First-principles data

Within DFT-r2SCAN, a dilute Cr solute in Ta4Nb2C5 in C2/m is found to have a Cr solution enthalpy of 0.61 eV, a solution enthalpy ΔH_sol of Cr at the solid solubility limit of 0.61 eV and a volume change per Cr solute atom of -1.8 Å^3. Interstitial Zn in Zr4N5 in C2/m was studied in DFT-r2SCAN, where its change in total magnetization of the cell upon insertion of one Zn atom equals 0.00 μ_B. Y3PtO in Cmcm was studied in r2SCAN+rVV10, where its mass per unit volume equals 7.76 g/cm3, its decomposition energy (negative if stable) equals 48 meV/atom, its cohesive energy equals 6.24 eV/atom and its DOS at E_F equals 0.67 per eV per atom. Within DFT-r2SCAN, CaPt4In6 in I-42m is found to have a compression modulus of 105 GPa.